Formula & System & Functional & Remark & Result \\
\hline
Cu (fcc) sigma-9 (114)[1$\bar{1}$0] symmetric tilt boundary containing Ni & Cu substitutional site, 3.2 Å off the boundary plane, 1 solute/1.08 nm² & r²SCAN & this method missed its lab check & dopant or impurity segregation energy, bulk Cu substitutional site as zero (negative if trapped) 0.01 eV \\
La at the coincidence interface of Cu(111) with N-terminated TiN(111) & one solute atom per 0.66 nm², matched at 4:3 surface cells, rotated by 30°, TiN strained by -2.4% and -2.4% & GGA-PBEsol & not checked against measurements; an idealized interface, with no sites tried inside the TiN; may depend strongly on the coverage; the two sides sheared, so it depends on the coverage & energy change on moving the solute from a substitutional site in bulk Cu to the most stable segregation site -2.00 eV \\
indium at the coincidence-lattice interface between Cu(111) and the N-terminated (000$\bar{1}$) face of wurtzite-structure AlN & areal solute density 1/0.72 nm⁻², commensurate 13:9 surface cells, θ = 13.9°, ε(AlN) = -2.2%, -2.2% & RPBE & not checked against measurements; an idealized interface, with no sites tried inside the AlN; the cell's two interfaces act on each other across the thin layer & energy change on moving the solute from a substitutional site in bulk Cu to the most stable segregation site -0.92 eV \\